{"compound": "AlSb (aluminum antimonide)", "system": "bismuth substitutional on antimony (BiSb), Δμi = 0 for all elements, relative to the elemental phases", "method": "rev-vdW-DF2 with HSE06 band edges", "remark": "not checked against measurements", "formation energy with Fermi level in mid gap [eV]": 0.51, "most stable charge with Fermi level in mid gap [e]": 0.00}
{"compound": "cubic strontium titanate", "space_group": "No. 221", "system": "cerium substitutional on titanium (CeTi), Δμi = 0 for all elements, relative to the elemental phases", "method": "r²SCAN with HSE06 band edges", "remark": "not checked against measurements", "formation energy with Fermi level in mid gap [eV]": 1.81, "most stable charge with Fermi level in mid gap [e]": 0.00}
{"compound": "zinc blende ZnS", "space_group": "No. 216", "system": "gallium substitutional on zinc (GaZn), Δμi = 0 for all elements, relative to the elemental phases", "method": "rev-vdW-DF2 with HSE06 band edges", "remark": "not checked against measurements", "formation energy with Fermi level in mid gap [eV]": 0.45, "most stable charge with Fermi level in mid gap [e]": 1}
{"compound": "galena (lead sulfide)", "space_group": "No. 225", "system": "gold substitutional on lead (AuPb), Δμi = 0 for all elements, relative to the elemental phases", "method": "rev-vdW-DF2 with HSE06 band edges", "remark": "not checked against measurements", "formation energy with Fermi level in mid gap [eV]": 1.64, "most stable charge with Fermi level in mid gap [e]": -1}
{"compound": "MgZn7Se8", "space_group": "No. 216", "system": "antimony substitutional on magnesium (SbMg), atomically ordered alloy, each species in equilibrium with its pure elemental phase", "method": "rev-vdW-DF2 with HSE06 band edges", "remark": "not checked against measurements", "formation energy with Fermi level in mid gap [eV]": 3.55, "most stable charge with Fermi level in mid gap [e]": 1}
{"compound": "tetragonal barium titanate", "space_group": "No. 99", "system": "selenium substitutional on oxygen (SeO), at the 1b position with 2 titanium neighbors averaging 2.05 Å away, atoms exchanged with the elements in their pure form", "method": "HSE06 hybrid DFT", "remark": "the perfect host is probably unstable at 0 K; not checked against measurements", "formation energy with Fermi level in mid gap [eV]": 5.36, "most stable charge with Fermi level in mid gap [e]": 0.00, "formation energy with Fermi level at valence band top (charge +4) [eV]": -0.14, "formation energy with Fermi level at valence band top (charge +2) [eV]": 2.36, "formation energy with Fermi level at valence band top (charge 0) [eV]": 5.36}
{"compound": "ScAl7N8", "space_group": "No. 8", "system": "iridium substitutional on scandium (IrSc), atomically ordered alloy, each species in equilibrium with its pure elemental phase", "method": "rev-vdW-DF2 with HSE06 band edges", "remark": "not checked against measurements", "formation energy with Fermi level in mid gap [eV]": 7.44, "most stable charge with Fermi level in mid gap [e]": 1}
{"compound": "Ga7AlAs8", "space_group": "No. 216", "system": "silicon interstitial (Si_i), atomically ordered alloy, each species in equilibrium with its pure elemental phase", "method": "rev-vdW-DF2 with HSE06 band edges", "remark": "a lower state may be missing; not checked against measurements", "formation energy with Fermi level in mid gap [eV]": 3.56, "most stable charge with Fermi level in mid gap [e]": 2}